With hybrid DFT (HSE06), we obtain for RaEu2PdO5 (P4/mbm) a calculated Eg^dir of 2.32 eV.
Calculations on Ca₆Au₅Sb (Immm, No. 71) with DFT (r2SCAN) yield an Au 5d PDOS per atom integrated over occupied states of 9.9, a mean energy of the filled gold 5d states measured from the Fermi level of -4.62 eV, a Sb 5s PDOS per atom integrated over occupied states of 1.8, a mean energy of the filled antimony 5s states measured from the Fermi level of -9.45 eV, a Sb 5p PDOS per atom integrated over occupied states of 4.8 and a mean energy of the filled antimony 5p states measured from the Fermi level of -2.37 eV.
With DFT (r2SCAN), we obtain for V5Cr5P6 (Amm2) a net spin moment of 0.61 μB/atom.
Calculations on K₂NaO(NO₂) (I4cm, No. 108) with DFT (r2SCAN) yield a K 3p PDOS per atom integrated over occupied states of 6.0, a potassium 3p band centre (filled states only, valence band top at zero) of -13.41 eV, a N 2p PDOS per atom integrated over occupied states of 2.5, a nitrogen 2p band centre (filled states only, valence band top at zero) of -8.12 eV, an O 2p PDOS per atom integrated over occupied states of 4.6 and an oxygen 2p band centre (filled states only, valence band top at zero) of -3.40 eV.
With DFT (r2SCAN), we obtain for Ti₂Fe₂RhIrAl₂ (P-4m2, No. 115) a closest Fe–Al contact distance of 2.57 Å, a closest Ir–Al contact distance of 2.57 Å, a closest Ti–Fe contact distance of 2.57 Å and a closest Ti–Rh contact distance of 2.57 Å.
With DFT (r2SCAN), we obtain for GaTi₄N₂S (P-6m2, No. 187) a size of the N NMR quadrupolar coupling CQ of 0.066 MHz, a highest zero-field quadrupole resonance frequency of the N nuclei of 0.050 MHz, a principal component of the electric field gradient at the sulfur site of 3.54 ×10²¹ V/m², a sulfur electric field gradient (EFG) asymmetry parameter of 0.00, a size of the S NMR quadrupolar coupling CQ of 5.94 MHz and a highest zero-field quadrupole resonance frequency of the S nuclei of 2.97 MHz.
With r2SCAN+rVV10 shifted to the HSE06 gap, we obtain for CsHoSiS₄ (P2₁2₁2₁, No. 19) a na(589 nm) of 2.25, a refractive index nb at 589 nm of 2.21 and a refractive index for 589 nm light polarised parallel to the c-axis of 2.18.
With DFT (r2SCAN), we obtain for Ti₄MoIr₅ (P4/mmm, No. 123) a Ti 3d partial density of states at the Fermi level per eV per Ti atom of 1.15, a Mo 4d partial density of states at the Fermi level per eV per Mo atom of 0.83 and an Ir 5d partial density of states at the Fermi level per eV per Ir atom of 0.35.
Calculations on Mg₄Pt₇Ge₆ (Im-3m, No. 229) with DFT (r2SCAN) (remark: metallic, and in good metals electrons carry most of the heat) yield a B/G of 2.20, a longitudinal sound velocity vL of 4.51 km/s, a transverse elastic wave velocity vt of 2.40 km/s, a mean acoustic wave velocity of 2.68 km/s, a T_Debye of 315 K and a theoretical minimum κL of 0.81 W m⁻¹ K⁻¹.
With r2SCAN+rVV10 shifted to the HSE06 gap, we obtain for C₁₆H₃₈I₂N₄O₂ (P-1, No. 2) a refractive index for 589 nm light polarised at an angle of 34° to the b-axis of 1.66, a refractive index at 589 nm for light polarized at 38° to a of 1.71 and a n at 589 nm along the indicatrix axis 44° from the crystallographic c axis of 1.75.
Calculations on Ba₂PbCeO₆ (R-3, No. 148) with r2SCAN + spin-orbit coupling yield a spin splitting ΔEVB of 0.00 meV, a k-linear spin-splitting coefficient of the valence band of 0.00 eV Å, a spin splitting of the conduction band of 0.00 meV and a CB spin-splitting coefficient α of 0.00 eV Å.
With DFT (r2SCAN), we obtain for Mg₂MnSc₃S₈ (C2/m, No. 12) a hole effective mass at 11° from the a* axis of 0.86 m_e, a m*h,b of 2.1 m_e and an effective hole mass along a direction tilted 11° from the c axis of 2.9 m_e.
Calculations on BaMg₂Sb₂ (P-3m1, No. 164) with r2SCAN+rVV10 yield a shear elastic modulus of 28.0 GPa, a modulus of elasticity of 68.4 GPa, a Poisson ratio of 0.22, a ρ_calc of 4.44 g/cm³, a bulk modulus of 41.0 GPa and a universal elastic anisotropy index of 0.34. Measurements on BaMg2Sb2 (P-3m1) find a density of 4.47 g/cm³ (Al2CaSi2 type, X-ray density).
With DFT (r2SCAN), we obtain for CaLaGa₃S₇ (P2₁, No. 4) a ⟨V_Bader⟩(Ca) of 14.9 Å3, a ⟨V_Bader⟩(La) of 21.9 Å3, a ⟨V_Bader⟩(Ga) of 12.5 Å3 and a ⟨V_Bader⟩(S) of 30.4 Å3.
Calculations on C₁₈H₁₂BrNO₃ (P1, No. 1) with r2SCAN+rVV10 shifted to the HSE06 gap yield a refractive index for 589 nm light polarised at an angle of 41° to the b-axis of 1.70, a refractive index at 589 nm for light polarized at 58° to a of 1.92 and a n at 589 nm along the indicatrix axis 48° from the crystallographic c axis of 1.96.
With DFT (r2SCAN), we obtain for Ca₃Pd₉GeB₂ (P-3m1, No. 164) an interband ε2 at 0.5 eV of 62, an interband ε2 at 0.75 eV of 37, an interband ε2 at 1 eV of 27, an interband ε2 at 1.25 eV of 23, an interband ε2 at 1.5 eV of 19 and an interband ε2 at 2 eV of 18.
With r2SCAN+U, we obtain for chalcomenite (CuSeO₃·2H₂O) an avg. spin mag. moment per Cu (own + induced) of 1 μB.
Calculations on ScNiGe (Pnma) with DFT (r2SCAN) yield a ⟨V_Bader⟩(Sc) of 10.8 Å3, a ⟨V_Bader⟩(Ni) of 15.7 Å3 and a ⟨V_Bader⟩(Ge) of 19.7 Å3.
Calculations on BaPdSn₆ (P4/mmm, No. 123) with DFT (r2SCAN) yield a mean imaginary part of the interband dielectric function from 800 to 2500 nm of 40.
With DFT (r2SCAN), we obtain for Y₈AsP₃S₄ (R-3m, No. 166) a second-order elastic constant C11 of 170 GPa, a second-order elastic constant C12 of 45.4 GPa, a second-order elastic constant C13 of 60.0 GPa, a second-order elastic constant C33 of 147 GPa, a second-order elastic constant C44 of 77.4 GPa and a second-order elastic constant C14 of -21.7 GPa.
With DFT (r2SCAN), we obtain for CaY₂Pd (P4/mmm, No. 123) a lightness in the CIE L*a*b* color space of 81, an a* (CIELAB colour) of 0.00, a CIE 1976 b* coordinate of 7 and a CIELAB chroma C* of 7.
Calculations on Ir₃Ge₇ (Im-3m, No. 229) with DFT (r2SCAN) yield a σ_abs/V for a small spherical nanoparticle in water at λ = 400–700 nm of 6.7 μm²/μm³ and a σ_abs/V for a small spherical nanoparticle in water at λ = 700–1350 nm of 2.0 μm²/μm³.
With DFT (r2SCAN), we obtain for Zr₃Ni (P4/mmm, No. 123) a closest Zr–Ni contact distance of 2.78 Å and a nearest-neighbour spacing d(Zr–Zr) of 3.15 Å.
With r2SCAN+rVV10, we obtain for MnRh2Te4 (Fd-3m) an energy separation to the next valence band of the same spin of 0.00 eV.